Computed values

GGA-PBEsol predicts that Mg2ScVO6 (No. 146) has a C33 of 221.9 GPa, a C44 of 65.17 GPa, a ν (Hill average) of 0.285, a longitudinal sound velocity v_l (polycrystalline) of 8.017 km/s, a transverse wave speed c_T in a polycrystalline solid of 4.398 km/s and a Debye temperature from elastic constants of 669.9 K.

GGA-PBEsol predicts that TiMoMgC (P63mc) has a C33 of 209.4 GPa, a C44 of 64.18 GPa, a ν (Hill average) of 0.234, a longitudinal sound velocity v_l (polycrystalline) of 6.718 km/s, a transverse wave speed c_T in a polycrystalline solid of 3.961 km/s and a Debye temperature from elastic constants of 536.1 K.

r2SCAN meta-GGA gives LuAlB2O6 (No. 148) a C33 of 244.6 GPa, a C44 of 86.20 GPa, a ν (Hill average) of 0.280, a longitudinal sound velocity v_l (polycrystalline) of 7.592 km/s, a transverse wave speed c_T in a polycrystalline solid of 4.195 km/s and a Debye temperature from elastic constants of 657.0 K.

HSE06 hybrid DFT gives Ru3Mo3Ni2 (P4mm) (on the lattice of W3Mo3Ni2) a C33 of 310.2 GPa, a C44 of 119.7 GPa, a ν (Hill average) of 0.263, a longitudinal sound velocity v_l (polycrystalline) of 5.770 km/s, a transverse wave speed c_T in a polycrystalline solid of 3.274 km/s and a Debye temperature from elastic constants of 446.8 K.